DFT results

1. NaBiPo2 [R-3m]: r2SCAN+rVV10 6s orbital population per Bi atom (occupied states) 2.0, DOS-weighted average of E − E_VBM over occupied Bi 6s states -10.37 eV, 6p orbital population per Bi atom (occupied states) 2.6, DOS-weighted average of E − E_VBM over occupied Bi 6p states -2.88 eV, 6p orbital population per Po atom (occupied states) 4.6, DOS-weighted average of E − E_VBM over occupied Po 6p states -1.60 eV
2. ScPdPtCu [I-4m2]: r²SCAN 3d orbital population per Sc atom (occupied states) 1.8, occupied Sc 3d band center relative to the Fermi level -2.92 eV, 4d orbital population per Pd atom (occupied states) 9.3, occupied Pd 4d band center relative to the Fermi level -3.24 eV, 5d orbital population per Pt atom (occupied states) 9.1, occupied Pt 5d band center relative to the Fermi level -3.37 eV
3. TlNiAtO6 [P312]: r2SCAN+U 6p orbital population per At atom (occupied states) 1.6, occupied At 6p band center relative to the Fermi level -6.00 eV, 2p orbital population per O atom (occupied states) 4.9, occupied O 2p band center relative to the Fermi level -2.80 eV
4. C7H7N5O3 [P-1]: r2SCAN+rVV10 2p orbital population per C atom (occupied states) 2.2, DOS-weighted average of E − E_VBM over occupied C 2p states -6.49 eV, 1s orbital population per H atom (occupied states) 0.5, DOS-weighted average of E − E_VBM over occupied H 1s states -7.41 eV, 2p orbital population per O atom (occupied states) 4.7, DOS-weighted average of E − E_VBM over occupied O 2p states -4.21 eV
5. V6Cr5Ga [Immm]: r²SCAN 4p orbital population per Ga atom (occupied states) 2.7, occupied Ga 4p band center relative to the Fermi level -3.01 eV
6. TlS [R-3m]: r2SCAN+rVV10 6s orbital population per Tl atom (occupied states) 1.5, occupied Tl 6s band center relative to the Fermi level -5.43 eV, 6p orbital population per Tl atom (occupied states) 1.2, 3p orbital population per S atom (occupied states) 4.5, occupied S 3p band center relative to the Fermi level -2.74 eV
7. KFe(NO3)(PO4) [P-1]: r2SCAN+U 3p orbital population per K atom (occupied states) 6.0, DOS-weighted average of E − E_VBM over occupied K 3p states -11.44 eV, 3d orbital population per Fe atom (occupied states) 5.6, DOS-weighted average of E − E_VBM over occupied Fe 3d states -5.60 eV, 3p orbital population per P atom (occupied states) 1.0, DOS-weighted average of E − E_VBM over occupied P 3p states -5.00 eV
8. NaV3O6 [P-1]: r2SCAN+U 3d orbital population per V atom (occupied states) 3.0, DOS-weighted average of E − E_VBM over occupied V 3d states -3.59 eV, 2p orbital population per O atom (occupied states) 4.9, DOS-weighted average of E − E_VBM over occupied O 2p states -4.47 eV
9. Cr2Ni3Pt3 [Pmmm]: r²SCAN 3d orbital population per Cr atom (occupied states) 4.9, occupied Cr 3d band center relative to the Fermi level -2.34 eV, 3d orbital population per Ni atom (occupied states) 8.8, occupied Ni 3d band center relative to the Fermi level -1.86 eV, 5d orbital population per Pt atom (occupied states) 9.0, occupied Pt 5d band center relative to the Fermi level -4.00 eV
10. Y4Mo2Al3C3 [C2/c]: r²SCAN 4d orbital population per Y atom (occupied states) 2.1, 4d orbital population per Mo atom (occupied states) 5.0, occupied Mo 4d band center relative to the Fermi level -2.74 eV, 3p orbital population per Al atom (occupied states) 2.2, occupied Al 3p band center relative to the Fermi level -2.35 eV, 2p orbital population per C atom (occupied states) 3.2
11. La4Rh2I [R-3m]: r2SCAN+rVV10 5p orbital population per I atom (occupied states) 5.2, occupied I 5p band center relative to the Fermi level -5.13 eV
12. Ni5Ga [Cmmm]: r²SCAN 3d orbital population per Ni atom (occupied states) 8.8, occupied Ni 3d band center relative to the Fermi level -2.10 eV, 4s orbital population per Ga atom (occupied states) 1.3, occupied Ga 4s band center relative to the Fermi level -7.75 eV, 4p orbital population per Ga atom (occupied states) 2.6, occupied Ga 4p band center relative to the Fermi level -4.41 eV
13. HfPdGa2 [P4/mmm]: r²SCAN 5d orbital population per Hf atom (occupied states) 3.2, occupied Hf 5d band center relative to the Fermi level -2.63 eV, 4d orbital population per Pd atom (occupied states) 9.2, occupied Pd 4d band center relative to the Fermi level -3.52 eV, 4s orbital population per Ga atom (occupied states) 1.1, occupied Ga 4s band center relative to the Fermi level -6.68 eV
14. CoV2S4 [C2/m]: r²SCAN 3d orbital population per Co atom (occupied states) 7.5, occupied Co 3d band center relative to the Fermi level -2.71 eV, 3d orbital population per V atom (occupied states) 3.7, occupied V 3d band center relative to the Fermi level -2.43 eV, 3p orbital population per S atom (occupied states) 4.7, occupied S 3p band center relative to the Fermi level -3.98 eV
15. RbPu2SbS8 [Cm]: r2SCAN+rVV10 4p orbital population per Rb atom (occupied states) 6.0, DOS-weighted average of E − E_VBM over occupied Rb 4p states -10.07 eV, 6d orbital population per Pu atom (occupied states) 2.4, 5f orbital population per Pu atom (occupied states) 5.1, DOS-weighted average of E − E_VBM over occupied Pu 5f states -1.39 eV, 5s orbital population per Sb atom (occupied states) 1.8
16. Y5IrZn4 [P4/mmm]: r²SCAN 4d orbital population per Y atom (occupied states) 2.4, occupied Y 4d band center relative to the Fermi level -1.95 eV, 5d orbital population per Ir atom (occupied states) 8.1, occupied Ir 5d band center relative to the Fermi level -2.46 eV, 3d orbital population per Zn atom (occupied states) 9.9, occupied Zn 3d band center relative to the Fermi level -7.23 eV